First-principles data

Within WC, CaLaCu2As2 in P-3m1 (remark: doubtful: it includes the strain energy of another functional's geometry) is found to have a heat of formation of -0.87 eV/atom. ordered KInSi1.5Ge0.5O6 in P1 was studied in HSE06, where its heat of formation equals -2.29 eV/atom. K3Na2AgTe3 in Amm2 was studied in r2SCAN+D4, where its heat of formation equals -1.00 eV/atom. Within vdW-DF2, ordered GaP0.8Sb0.2 in Cm (remark: doubtful: it includes the strain energy of another functional's geometry) is found to have a heat of formation of -0.25 eV/atom. La2ScAg in P4mm was studied in vdW-DF, where its heat of formation equals -0.09 eV/atom. NaScCdCl6 in P3 was studied in HSE06, where its heat of formation equals -1.71 eV/atom. Within PET-MAD-S 1.6 (machine-learned potential), Ga2At3 in I41/amd is found to have a heat of formation of -0.28 eV/atom. Within PBEsol, HfV2WO10 in P4 is found to have a heat of formation of -2.52 eV/atom.